Computed values

formula	symmetry	theory	result
SrPb₃O₄	Pm3̄m	WC	Debye temperature from elastic constants 286.5 K
K₂LiAgSe₂	P4̄m2	PET-MAD-S 1.6 (machine-learned potential)	Debye temperature from elastic constants 223.1 K
MoCoSi	F4̄3m	PBEsol	Debye temperature from elastic constants 486.4 K
KSeO4	P-1	PBEsol	Debye temperature from elastic constants 221.7 K
InGaNAs	Cm	PET-OMAD-S (machine-learned potential)	Debye temperature from elastic constants 310.9 K
Sr₂CaGa₂Ge₂	Immm	PBEsol	Debye temperature from elastic constants 288.8 K
Sr₂Ga₃	Cmcm	r²SCAN	Debye temperature from elastic constants 275.3 K
ScInSi2O7	C2	MACE-MPA-0 (machine-learned potential)	Debye temperature from elastic constants 577.7 K
aluminum vanadate	C2/m	PBEsol	Debye temperature from elastic constants 720.0 K
Lu₄ZrTi₃O₁₄	R3̄m	MACE-MPA-0 (machine-learned potential)	Debye temperature from elastic constants 527.0 K
β-Mg2P2O7	C2/m	r²SCAN	Debye temperature from elastic constants 724.4 K
Co2AlSi	P4/mmm	r²SCAN	Debye temperature from elastic constants 630.1 K
AlSiO₃	P3̄1m	PBEsol	Debye temperature from elastic constants 795.6 K
CdZn₂STeSe	I2₁2₁2₁	Stillinger-Weber (force field)	Debye temperature from elastic constants 221.5 K
Co₅Ni₄Cu₂Ag	Cm	MACE-MPA-0 (machine-learned potential)	Debye temperature from elastic constants 394.6 K
Ca₃Sn₅	Cmcm	SevenNet-0 (machine-learned potential)	Debye temperature from elastic constants 111.5 K
Ca₆SnSiNF	F4̄3m	LDA	Debye temperature from elastic constants 448.1 K; median energy of optical excitations 1.815 eV
MgLaNiAl	Cmc2₁	PBEsol	Debye temperature from elastic constants 338.1 K
Ca₆SeTe₅	C2/m	SOGGA11	Debye temperature from elastic constants 244.4 K
LaYMg₅Cd	P4/mmm	SevenNet-0 (machine-learned potential)	Debye temperature from elastic constants 208.5 K
Sc6Zr2O	C2/m	PBEsol	Debye temperature from elastic constants 318.0 K
Ru₁₂Al₂Ga	I4/m	PET-OMat-S (machine-learned potential)	Debye temperature from elastic constants 403.1 K
BaIn₃Bi₂	C2/m	r²SCAN	Debye temperature from elastic constants 123.8 K
InAlTe₃	Cc	PBEsol	Debye temperature from elastic constants 168.7 K